Calculated properties

The Be_Al–Hᵢ complex in wurtzite AlN (space group P6₃mc, No. 186) (charge -1, spin 1/2, about Cs symmetry, nucleus: Al with 4 N at 1.90 to 1.92 Å and 1 H at 1.94 Å, 1.94 Å from the atom with the most spin, mean of 2 alike) was studied in r2SCAN on HSE06 geometries (remark: this charge is never the stable one), where its ²⁷Al quadrupolar coupling constant equals 1.31 MHz and its spin density integrated over the atom's Voronoi cell equals 0.005 electrons.